DFT results

- pyrite-type ZnO2: r2SCAN density 5.59 g/cm³, energy above competing phases 213 meV/atom, cohesive energy 3.27 eV/atom [observed: density = 5.6 g/cm³ (cubic, X-ray density, Z = 4)]
- rhombohedral MoF3 (space group R-3c): r2SCAN formation energy -2.59 eV per atom